First-principles data

Calculations on the band of the antisymmetric deformation of CH3 bonded to Hf (2 modes per cell) at the reacting site after the step O-H* + HfCp2Me2 → O-Hf(C5H5)2Me* + CH4 on α-cristobalite SiO2(101) with a single-silanol density of 4.9 nm⁻² (1.6 nm² supercell) with rev-vdW-DF2 (remark: such values missed their lab check in r2SCAN+rVV10; the product may have lower forms) yield an intensity-weighted ⟨ν̃_harm⟩ of 1406 cm⁻¹. Calculations on a gain peak (mostly the C-H stretch of CH3 bonded to N) in the infrared difference spectrum (after less before, reacting groups only, field normal to the surface, 20 cm-1 line width) of the step SiMe3(NMe2) → SiMe3* + NMe2* on bare Cu(100) (1.0 nm² cell) with r2SCAN+rVV10 (remark: such values missed their lab check in r2SCAN+rVV10; the product may have lower forms) yield a harmonic vibrational frequency of 2970 cm⁻¹. Calculations on the band of the bend of CH bonded to two C (mixed with the C-C stretch of CH bonded to two C; the 2nd highest in wavenumber of 9 such; one mode per cell) at the reacting site after the step O-H* + SiPh(OMe)3 → O-SiPh(OMe)2* + MeOH on hydroxylated α-Al2O3(0001) (15.3 bridging OH/nm²) (1.4 nm² supercell) with rev-vdW-DF2 (remark: such values missed their lab check in r2SCAN+rVV10; the product may have lower forms) yield a harmonic vibrational frequency of 1417 cm⁻¹. With r2SCAN+rVV10, we obtain for the band of the bend of SiH bonded to three Si (8 modes per cell) at the reacting site after the step SiCl4(g) → SiCl3* + Cl* (at two bonded surface atoms (bare Si and bare Si)) on Si(110) covered with hydrogen except at the reacting site (1.3 nm² supercell) (remark: the product may have lower forms) an intensity-weighted ⟨ν̃_harm⟩ of 632 cm⁻¹ and a harmonic frequency of the deuterated isotopologue (D replacing H) of 468 cm⁻¹. Calculations on the band of the wag of H bonded to Mo and Si (one mode per cell) at the reacting site before the step Cl* + SiH3* → SiH3Cl (earlier: SiH3Cl dissociates at its bond to Cl) on bare Mo(110) (1.1 nm² cell) with rev-vdW-DF2 (remark: such values missed their lab check in r2SCAN+rVV10) yield a harmonic vibrational frequency of 349 cm⁻¹. Calculations on the V(Ge)–H(i) center in quartz-type GeO2 (charge -1, C1 symmetry, local vibrational mode: the 5th highest of 5, mostly of atoms other than the defect's H and O, in a phonon gap) with r2SCAN meta-GGA (remark: its lab check passed, but had no case like this) yield a harmonic frequency of 383 cm⁻¹ and a harmonic vibrational frequency with ¹⁸O substituted for ¹⁶O at the defect O atom of 382 cm⁻¹. With GGA-PBEsol, we obtain for the band of the antisymmetric deformation of CH3 bonded to N (mixed with the antisymmetric deformation of CH3 bonded to C; 2 modes per cell) at the reacting site after the step N-Hf(NH2)(NEtMe)2* + NH3 → N-Hf(NH2)2(NEtMe)* + HNEtMe (earlier: Hf(NEtMe)4 binds at N-H and loses NEtMe as HNEtMe, then NH3 replaces the grafted group's NEtMe with NH2, releasing HNEtMe) on β-Si3N4(0001) with surface densities of 6.0 nm⁻² for NH2 and 6.0 nm⁻² for NH (1.5 nm² supercell) (remark: such values missed their lab check in r2SCAN+rVV10; the product may have lower forms) an intensity-weighted ⟨ν̃_harm⟩ of 1417 cm⁻¹. Calculations on the P(N)–N(i) center in hexagonal GaN (charge +1, C1 symmetry, local vibrational mode: the 2nd highest of 6 found about its light atoms) with HSE06 at r2SCAN's lattice (remark: may lie within the host's longitudinal optical band) yield a harmonic frequency of 761 cm⁻¹. With HSE06 at r2SCAN's lattice, we obtain for a vacancy of Te next to interstitial H in ZnTe [F-43m] (charge +1, C2v symmetry, local vibrational mode: the highest of 4 found about its light atoms, an asymmetric Zn-H-Zn stretch) (remark: rough, as the stretch pulls hard on its neighbours) a vibrational wavenumber in the harmonic approximation using a cell with 64 sites and a single k point of 1097 cm⁻¹. With rev-vdW-DF2, we obtain for the band of the O-H stretch of hydrogen-bonded OH bonded to two Hf (one mode per cell) at the reacting site before the step O-H* + AlEt3 → O-AlEt2* + C2H6 on hydroxylated m-HfO2(-111) with 2.3 terminal and 2.3 bridging OH groups per nm² (1.3 nm² supercell) (remark: such values missed their lab check in r2SCAN+rVV10) a harmonic vibrational frequency of 2949 cm⁻¹. With RPBE at r2SCAN's lattice, we obtain for Zn on Ga's site next to interstitial H in CuAu-I ordered InGaAs2 [P-4m2] (In and Ga in alternate (001) planes (the real alloy is mostly random), charge 0, Cs symmetry, local vibrational mode: the 3rd highest of 3, a bend or wag of H across its bond to As) a vibrational wavenumber in the harmonic approximation using a cell with 64 sites and a single k point of 406 cm⁻¹. With GGA-PBEsol, we obtain for the band of the bend of OH bonded to two Zr (mixed with the antisymmetric Zr-O stretch of OH bonded to two Zr; symmetric Zr-O stretch of OH bonded to two Zr; the 4th highest in wavenumber of 4 such; 5 modes per cell) on hydroxylated monoclinic ZrO2(001), with 7.5 bridging OH per nm² (1.1 nm² cell) (remark: such values missed their lab check in r2SCAN+rVV10; less sure, as it couples to atoms that were held) an intensity-weighted ⟨ν̃_harm⟩ of 483 cm⁻¹.